DFT results

crystal	symmetry	system	method	result
rubidium zinc chloride (Rb$_6$ZnCl$_8$)	R$\bar{3}$	-	r2SCAN+rVV10 shifted to the HSE06 gap	refractive index at long wavelengths 1.62; electronic permittivity 2.63; refractive index at 589 nm 1.64; birefringence at long wavelengths 0.003; birefringence at 589 nm 0.004; Abbe number 47
lithium iron bromide (Li$_2$Fe$_2$Br$_7$)	Pc	-	r2SCAN+U+rVV10	mean Bader basin volume (Li) 4.1 Å³; mean Bader basin volume (Fe) 13.4 Å³; mean Bader basin volume (Br) 39.2 Å³
indium titanium chloride (In$_3$Ti$_2$Cl$_9$)	Cmc2$_1$	-	r2SCAN+U+rVV10	net magnetic moment 0.0 μB per atom
CaCrSi$_2$O$_6$	Pbca	-	r2SCAN+U	formation energy -2.9 eV per atom
calcium bismuth oxide (Ca$_2$Bi$_{10}$O$_{17}$)	Cm	-	r2SCAN+rVV10	volume 17 Å³ per atom
Hf3Ru4Ga	Pmmm	-	DFT-r2SCAN	electrons per atom (filled shells, Ga 4p) 2.2; band centre from the Fermi level (filled shells, Ga 4p) -3.35 eV
C$_{12}$H$_{12}$Ag$_2$CoN$_8$	P$\bar{4}$2$_1$c	-	r2SCAN+rVV10	bulk modulus 22 GPa
cesium strontium iodide (Cs$_2$Sr$_3$I$_8$)	C2/m	-	r2SCAN + SOC	valence spin splitting 0.00 meV; valence spin splitting coefficient α 0.00 eV Å; conduction spin splitting 0.00 meV; conduction spin splitting coefficient α 0.00 eV Å
Ti-Ag-Al compound Ti$_2$AgAl	P4/mmm	-	DFT-r2SCAN	permittivity at 633 nm (ε1) 0.16; permittivity at 633 nm (ε2) 16
La$_2$GeO$_2$S$_3$	Pnma	-	DFT-r2SCAN	elastic constant (C11) 156 GPa; elastic constant (C12) 45.8 GPa; elastic constant (C13) 31.4 GPa; elastic constant (C22) 121 GPa; elastic constant (C23) 46.5 GPa; elastic constant (C33) 133 GPa
ordered NiI$_{0.5}$Br$_{1.5}$	P$\bar{3}$m1	-	r2SCAN+U+rVV10 shifted to the HSE06 gap	refractive index at 589 nm (across c) 2.30; refractive index at 589 nm (along c) 2.22
strontium copper phosphide (Sr$_3$Cu$_6$P$_5$)	Pmmn	-	DFT-r2SCAN	nearest neighbours (Cu–P) 2.32 Å; nearest neighbours (Cu–Cu) 2.47 Å; nearest neighbours (Sr–P) 3.05 Å
Sc-Co-Al compound Sc$_3$CoAl	C2/m	-	DFT-r2SCAN	net magnetic moment 0.0 μB per atom
Ca-Mg-Pt-Ga compound CaMgPt$_2$Ga$_2$	P$\bar{3}$m1	-	DFT-r2SCAN	mean Bader charge (Ca) 1.46 e; mean Bader charge (Mg) 1.62 e; mean Bader charge (Pt) -1.73 e; mean Bader charge (Ga) 0.19 e
lanthanum ruthenium platinum silicide (La$_2$RuPt$_3$Si$_4$)	P$\bar{4}$m2	-	DFT-r2SCAN	nearest neighbours (Pt–Si) 2.45 Å; nearest neighbours (Ru–Si) 2.46 Å; nearest neighbours (La–Pt) 3.23 Å
Ni-Pt-Al compound Ni$_3$PtAl$_4$	P4/mmm	-	DFT-r2SCAN	interband ε2 (0.5 eV) 49; interband ε2 (0.75 eV) 18; interband ε2 (1 eV) 7.6; interband ε2 (1.25 eV) 5.6; interband ε2 (1.5 eV) 5.3; interband ε2 (2 eV) 6.7
SnSbSe$_4$	C2/m	119Sn Mössbauer spectroscopy	r2SCAN+rVV10	isomer shift against CaSnO3 or SnO2 (Sn) 1.46 mm/s; quadrupole splitting (Sn) -0.02 mm/s; field gradient Vzz (Sn) 0.25 ×10²¹ V/m²; field gradient's asymmetry (Sn) 0.88
BaAg2SnGe	I4mm	-	DFT-r2SCAN	field gradient Vzz (Ba) 2.57 ×10²¹ V/m²; field gradient's asymmetry (Ba) 0.00; quadrupole coupling size (Ba) 14.7 MHz; highest NQR line (Ba) 7.35 MHz; field gradient Vzz (Ag) 1.89 ×10²¹ V/m²; field gradient's asymmetry (Ag) 0.60
ordered Ni$_3$Ge$_{0.5}$Si$_{0.5}$	P4/mmm	-	DFT-r2SCAN	mean Bader basin volume (Ni) 10.4 Å³; mean Bader basin volume (Ge) 12.5 Å³; mean Bader basin volume (Si) 10.9 Å³
Ca2TaWO6	R3	-	r2SCAN+U	mean Bader charge (Ca) 1.61 e; mean Bader charge (Ta) 2.97 e; mean Bader charge (W) 2.07 e; mean Bader charge (O) -1.38 e
Hf2NbVGe2	Immm, no. 71	-	DFT-r2SCAN	volume 17 Å³ per atom
Zr-Ir-Ga compound Zr$_2$Ir$_3$Ga	P6$_3$/mmc	-	DFT-r2SCAN	states at the Fermi level 0.67 per eV per atom
C6H10F6N2Si	P2/c	-	r2SCAN+rVV10 shifted to the HSE06 gap	refractive index at 589 nm (along a) 1.45; refractive index at 589 nm (perpendicular to the ab plane) 1.68; refractive index at 589 nm (along b) 1.68
Ti-Mo-Zn compound Ti$_3$MoZn$_2$	P4/mmm	-	DFT-r2SCAN	unscreened plasma energy of free electrons 3.48 eV; least unscreened plasma energy over polarisations 2.48 eV; lowest plasmon 15.24 eV; sunlight absorbed by an opaque piece 44 %; daylight through a 10 nm film 18 %; width of hyperbolic range 0.00 eV
FeGaTeO$_6$	P$\bar{3}$1c	-	r2SCAN+U	sizes of spin moments (with spin-orbit coupling, Fe) 4.09 μB
silver copper chloride (AgCuCl$_6$)	P$\bar{1}$	-	r2SCAN+rVV10	net magnetic moment 0.0 μB per atom
Fe-Co-Ga compound FeCo$_3$Ga$_2$	P$\bar{3}$m1	-	DFT-r2SCAN	mean Bader charge (Fe) 0.36 e; mean Bader charge (Co) -0.29 e; mean Bader charge (Ga) 0.25 e
titanium tungsten carbide (TiWC$_2$)	R$\bar{3}$m	-	DFT-r2SCAN	mean Bader charge (Ti) 1.79 e; mean Bader charge (W) 1.72 e; mean Bader charge (C) -1.76 e
Ba-Ru-Sn compound BaRuSn$_3$	I4mm	-	DFT-r2SCAN	field gradient Vzz (Ba) 2.12 ×10²¹ V/m²; field gradient's asymmetry (Ba) 0.00; quadrupole coupling size (Ba) 12.1 MHz; highest NQR line (Ba) 6.06 MHz; field gradient Vzz (Ru) 2.88 ×10²¹ V/m²; field gradient's asymmetry (Ru) 0.00
NdDy2In3Se6	C2/m	-	r2SCAN+rVV10 shifted to the HSE06 gap	refractive index at long wavelengths 2.93; electronic permittivity 8.58; refractive index at 589 nm 3.43; birefringence at long wavelengths 0.160; birefringence at 589 nm 0.392; onset of direct absorption at 1 per μm 2.07 eV
Rb$_2$NpO$_2$Br$_4$	C2/m	-	r2SCAN+rVV10 shifted to the HSE06 gap	refractive index at long wavelengths 1.80; electronic permittivity 3.24; refractive index at 589 nm 1.86; birefringence at long wavelengths 0.107; birefringence at 589 nm 0.168; onset of direct absorption at 1 per μm 3.09 eV
SeI3	C2/m	-	r2SCAN+rVV10	theoretical least direct gap with spin-orbit coupling 1.55 eV